Calculated properties

Q: What does r2SCAN on r2SCAN+rVV10 geometries give for a surface Zr atom (bonded to 6 O, and to F of the adsorbate; 1.3 Å below the adsorbate-free surface's top heavy atom) beside reacted HF (split into F (on Zr) and H (on O)) on bare monoclinic ZrO2(-111) (coverage 0.75 per nm²) (remark: other products may be lower)?
A: The Q_Bader of Zr (ground state) is 2.68 e and the Q_Bader of Zr (final state, incl. core-hole charge) is 2.73 e.

Q: What does r2SCAN give for interstitial H next to interstitial O in HfZrO4 (Pc) (polar orthorhombic phase, Hf and Zr in alternate (001) planes, charge -3, atom: Zr with 1 H at 1.93 Å and 8 O at 2.06 to 2.76 Å, 1.9 Å from the defect)?
A: The QTAIM atomic charge of Zr in the ground state is 2.56 e and the shift in the QTAIM atomic charge of Zr from its value in the defect-free crystal is -0.11 e.